First-principles data

Gd4Te7 in P-4m2 was studied in DFT (r2SCAN), where its ρ_calc equals 7.39 g/cm³, its decomposition energy ΔEd (compound minus competing phases) equals 42 meV/atom, its atomization energy per atom equals 4.38 eV/atom and its density of states at the Fermi energy equals 0.10 per eV per atom. Ba2VS4 in P21/m was studied in r²SCAN+rVV10, where its ρ_calc equals 3.98 g/cm³, its decomposition energy ΔEd (compound minus competing phases) equals 17 meV/atom and its atomization energy per atom equals 4.99 eV/atom. Within DFT (r2SCAN), MnFeGa2 in Fm-3m (spin-restricted) is found to have a ρ_calc of 8.75 g/cm³, an atomization energy per atom of 3.07 eV/atom and a density of states at the Fermi energy of 1.974 per eV per atom. Within optB86b-vdW, zirconium(IV) molybdate in C2/m is found to have a ρ_calc of 4.19 g/cm³ and a decomposition energy ΔEd (compound minus competing phases) of 20 meV/atom. When ZrMo2O8 (phase not stated) is measured, the density is 3.9 g/cm³.